First-principles data

Formula; Space group; System; Method; Remark; Surface energy [J/m^2]
RbScO₂; #122; (110) face, film thickness 4.2 Å; PBEsol; -; 0.98
NiCuIn₄; #123; (101) face, film thickness 7.1 Å; LDA; doubtful: it includes the strain energy of another functional's geometry; 1.01
WTi₂SiC₄; #156; (112̄0) face, film thickness 4.8 Å; r²SCAN+rVV10+SOC; doubtful: it includes the strain energy of another functional's geometry; 2.21
Ba₃AlN₃; #176; (0001) face, film thickness 11.1 Å; PBEsol+D3(BJ); doubtful: it includes the strain energy of another functional's geometry; 0.79
La₃Ag₂Ga₄; #12; (010) face, film thickness 9.2 Å; SOGGA; doubtful: it includes the strain energy of another functional's geometry; 1.26
PtAu; #65; (100) face, film thickness 9.7 Å; EAM (force field); -; 1.63
TiNbRu₂; #123; (110) face, film thickness 8.6 Å; r2SCAN; -; 2.41
ScHfRuCo; #99; (110) face, film thickness 4.5 Å; PBEsol; -; 2.08
TiVCrMn; #99; (110) face, film thickness 6.1 Å; vdW-DF2; doubtful: it includes the strain energy of another functional's geometry; 2.15
RuRh2; I4/mmm; (001) surface, 5.7 Å film; r2SCAN; -; 2.46
VAgAl2; P4/mmm; (110) surface, 5.8 Å film; PET-OMat-S (machine-learned potential); -; 1.41
FeIrPt₆; #139; (100) face, film thickness 3.9 Å; r2SCAN; -; 2.31